{"compound": "HfSSe", "space_group": "P3m1", "system": "+3% shear strain between [1-100] and [11-20]", "method": "DFT (LDA)", "lowest optical phonon at the zone centre (negative if imaginary) [cm⁻¹]": 107.5}
{"compound": "SrZnAsI", "space_group": "Pmm2", "method": "MACE-MPA-0 (machine-learned potential)", "remark": "doubtful: it relaxed to a cell whose proportions differ from the given one's by over 8%", "lowest optical phonon at the zone centre (negative if imaginary) [cm⁻¹]": -41.44}
{"compound": "InBiSb₂", "space_group": "P-4m2", "method": "DFT-PBEsol", "lowest optical phonon at the zone centre (negative if imaginary) [cm⁻¹]": 21.08}
{"compound": "WS₂", "space_group": "P6₃/mmc", "method": "DFT (LDA)", "lowest optical phonon at the zone centre (negative if imaginary) [cm⁻¹]": 32.73}
{"compound": "cubic InAs", "space_group": "F-43m", "system": "+1% biaxial strain in the (110) plane", "method": "SevenNet-l3i5 (machine-learned potential)", "lowest optical phonon at the zone centre (negative if imaginary) [cm⁻¹]": 193.5}
{"compound": "Al₂ZrO₅", "space_group": "Cmcm", "method": "rigid-ion Morse (force field)", "lowest optical phonon at the zone centre (negative if imaginary) [cm⁻¹]": 105.3}
{"compound": "CuAu-type LiBi", "method": "DFT (LDA)", "lowest optical phonon at the zone centre (negative if imaginary) [cm⁻¹]": 186.3}
{"compound": "wurtzite GaAs", "space_group": "P6₃mc", "method": "PET-OMat-S (machine-learned potential)", "lowest optical phonon at the zone centre (negative if imaginary) [cm⁻¹]": 53.35}